DFT results

When Pd₁₂VW₂ [I4/m, no. 87] is calculated with DFT-r2SCAN, the theoretical density is 12.73 g/cm^3, the average nearest-neighbor distance is 2.712 Å, the a-axis length is 6.219 Å, the unit cell dimension c is 11.44 Å, the mean nearest-neighbour (NN) distance of vanadium for a coordination number of 12 is 2.739 Å and the mean nearest-neighbour (NN) distance of tungsten for a coordination number of 12 is 2.741 Å.